Simulation summary

formula	case	theory	remark	E$_t$ − E$_V$ (0/-1, o-HfO$_2$) [eV]	E$_t$ − E$_V$ (-1/-2, o-HfO$_2$) [eV]
interface-adjacent O vacancy for o-HfO$_2$(100) on a-SiO$_2$	depth into orthorhombic HfO$_2$ from interface 1: 0.7 Å	HSE06 hybrid DFT	one site in one model; this method missed its lab check	5.69	5.91